formula  system  functional  remark  result
perovskite BaZrO3 with 2 Y substituting for Ba and 1 Ba vacancy per 8 formula units  lowest-energy configuration found, zero stress, Pmm2, pseudocubic axes a ≤ b ≤ c, single domain at 0 K, clamped strain  DFT-PBEsol  not checked against measurements; the cell is polar, so this may be a frozen ferroelectric's response  large-signal permittivity along c over ±1 MV/cm 35.1; induced polarization along c at 1 MV/cm 3.02 μC/cm²; stored energy density U under an electric field of 1 MV/cm along c 1.51 J/cm³
8-formula-unit BaTiO3 perovskite supercell with 6 La substituted for Ba and 6 Al for Ti  one quasi-random cell, stress-free, space group Ama2, pseudocubic axes a ≤ b ≤ c, single domain at 0 K and fixed strain  DFT-PBEsol  not checked against measurements  large-signal permittivity along a over ±1 MV/cm 42.7; a-axis polarisation induced by a field of 1 MV/cm 3.69 μC/cm²; volumetric energy density on charging to 1 MV cm⁻¹ along a 1.84 J/cm³